First-principles data

formula & system & functional & remark & excess activation energy of vacancy-mediated hopping over Ru's own (hop barrier difference less vacancy binding) [eV] \\
\hline
substitutional Zn on the Ru site in amorphous Ru$_{70}$Ta$_{30}$ & average over sites & PBEsol on r2SCAN geometries & the same calculation in r2SCAN missed its lab check; a learned potential made the glass; sites were chosen for an easy hop of the host's atom & -0.44 \\
substitutional Nb on the Ru site in amorphous Ru$_{50}$Zr$_{50}$ & average over sites & r2SCAN meta-GGA & this method missed its lab check; a learned potential made the glass; some hops differ from the host atom's; sites were chosen for an easy hop of the host's atom & 0.59 \\
substitutional W on the Ru site in amorphous Ru$_{50}$Ti$_{50}$ & average over sites & PBEsol on r2SCAN geometries & the same calculation in r2SCAN missed its lab check; a learned potential made the glass; sites were chosen for an easy hop of the host's atom & 0.06 \\
substitutional Si on the Ru site in amorphous Ru$_{72}$B$_{28}$ & average over sites & PBEsol on r2SCAN geometries & the same calculation in r2SCAN missed its lab check; a learned potential made the glass; some hops end in hardly any well; other atoms move most in some hops; some hops differ from the host atom's; sites were chosen for an easy hop of the host's atom & -0.12 \\